1. V-Cr compound V5Cr (space group Cmmm), (1 0 0) surface, film 8.3 angstroms in thickness: PBEsol surface formation energy 2.80 J m-2
2. Cr (space group Im-3m), (311) surface, 8.9 Å film: PBEsol surface formation energy 3.94 J m-2; vs lab value: Cr (Im-3m): mean surface energy 2.3 J/m² (solid-vapor, at the melting point)
3. MgCd3STe3 (space group R3m), (11-20) surface, 8.9 Å film: PBEsol surface formation energy 0.26 J m-2
4. CaCrO3 (calcium chromium oxide) (space group Pnma), (0 0 1) surface, film 7.8 angstroms in thickness: r²SCAN+rVV10 (remark: not the ground state; doubtful: it includes the strain energy of another functional's geometry) surface formation energy 1.36 J m-2
5. Ti3MoC3 (titanium molybdenum carbide) (space group Cmcm), (0 0 1) surface, film 6.4 angstroms in thickness: LDA (remark: doubtful: it includes the strain energy of another functional's geometry) surface formation energy 2.22 J m-2
6. SrRuGe3 (strontium ruthenium germanide) (space group P6_3/mmc), (11-20) surface, film 12.3 angstroms in thickness: PET-OMat-S (machine-learned potential) surface formation energy 0.85 J m-2
7. caesium ozonide (CsO3) (space group P2_1/c), (0 0 1) surface, film 7.7 angstroms in thickness: LDA (remark: doubtful: it includes the strain energy of another functional's geometry) surface formation energy 0.20 J m-2
8. NaAlSe2 (space group C2/c), (010) surface, 13.2 Å film: PBEsol+D3(BJ) (remark: doubtful: it includes the strain energy of another functional's geometry) surface formation energy 0.34 J m-2
9. Lu-Cu-In compound LuCuIn (space group P-62m), (10-10) surface, film 18.9 angstroms in thickness: PBEsol surface formation energy 1.58 J m-2
10. dinickel silicide (Ni2Si) (space group Pmmn), (0 1 0) surface, film 7.5 angstroms in thickness: rev-vdW-DF2 (remark: doubtful: it includes the strain energy of another functional's geometry) surface formation energy 2.13 J m-2
11. V-Ni-Ga compound VNiGa (space group I4mm), (1 1 0) surface, film 3.8 angstroms in thickness: PBEsol surface formation energy 1.99 J m-2
12. LaGa2Ge2 (lanthanum gallium germanide) (space group P-3m1), (11-20) surface, film 6.6 angstroms in thickness: HSE06 (remark: doubtful: it includes the strain energy of another functional's geometry) surface formation energy 0.76 J m-2
13. Mg-Pt-Pd compound MgPtPd4 (space group Cmmm), (0 1 0) surface, film 5.8 angstroms in thickness: r²SCAN surface formation energy 1.67 J m-2
14. Mg5VO6 (magnesium vanadium oxide) (space group C2/m), (0 1 0) surface, film 13.4 angstroms in thickness: PBEsol surface formation energy 1.94 J m-2
15. Co-Zn compound Co3Zn (space group P-6m2), (11-20) surface, film 6.3 angstroms in thickness: PBEsol surface formation energy 2.41 J m-2
16. Hf-Cu compound HfCu2 (space group P6/mmm), (11-20) surface, film 8.4 angstroms in thickness: PBEsol surface formation energy 2.24 J m-2
17. Cs2IrFCl5 (space group I4mm), (100) surface, 10.7 Å film: SevenNet-0 (machine-learned potential) surface formation energy 0.09 J m-2
18. ScCuSSe (space group C2/m), (001) surface, 11.7 Å film: r²SCAN+SOC (remark: doubtful: it includes the strain energy of another functional's geometry) surface formation energy 0.31 J m-2
19. Cu-In compound Cu3In (space group I4/mmm), (1 0 0) surface, film 3.8 angstroms in thickness: r²SCAN surface formation energy 1.18 J m-2
20. HoCuAs2 (holmium copper arsenide) (space group P4/nmm), (1 0 1) surface, film 3.6 angstroms in thickness: MACE-MPA-0 (machine-learned potential) surface formation energy 0.90 J m-2
21. Y5NiSe4 (yttrium nickel selenide) (space group I4/m), (0 0 1) surface, film 11.4 angstroms in thickness: HSE06 (remark: doubtful: it includes the strain energy of another functional's geometry) surface formation energy 0.64 J m-2
22. V-Ru-Ir compound V4Ru4Ir5 (space group I4/m), (1 0 0) surface, film 9.7 angstroms in thickness: r²SCAN (remark: doubtful: it includes the strain energy of another functional's geometry) surface formation energy 3.32 J m-2
23. V-Pd compound VPd5 (space group Cmmm), (0 1 0) surface, film 17.1 angstroms in thickness: HSE06 (remark: doubtful: it includes the strain energy of another functional's geometry) surface formation energy 1.25 J m-2
24. Al3B2As5 (space group R3m), (11-20) surface, 3.7 Å film: r²SCAN surface formation energy 0.50 J m-2